Computed values

Crystal & Case & Functional & Remark & Result \\
\hline
cubic CaF$_{2}$ & defect pair of a lanthanum-for-calcium substitution and a lanthanum-for-calcium substitution, in its lowest form at each charge & DD-r2SCAN & the pair may not be bound; not checked against measurements & trap level E$_{t}$ − E$_{v}$ (+2/+1) 9.98 eV; pressure coefficient of the (+2/+1) transition level relative to the valence band maximum -14 meV/GPa; rate of change with pressure of E$_{C}$ − E$_{T}$ for the (+2/+1) level 84 meV/GPa \\
Ge dangling bond backed by Ge_2O, with added SH, in the interface region of HfO$_{2}$ on a Ge(001) substrate & 0.3 Å into the Ge from interface 2, the lower (001) face of Ge against HfO2 & DFT-r2SCAN & one site in one model; the site was built around H, so may be tight; a lower structure may be missing; a nearby site is lower; a lower state of another sort isn't counted; not checked against measurements & binding energy (positive if bound) relative to a free SH radical, charge 0 before and after 1.55 eV; binding energy (positive if bound) relative to a free SH radical, Fermi level at the VBM of Ge 1.40 eV; ΔE$_{b}$ (positive if bound) vs. free •SH, E$_{F}$ = (E$_{VBM}$ + E$_{CBM}$)/2 of Ge 1.27 eV; E$_{b}$ (>0 bound, free SH radical reference) with E$_{F}$ at the CBM of Ge 1.14 eV \\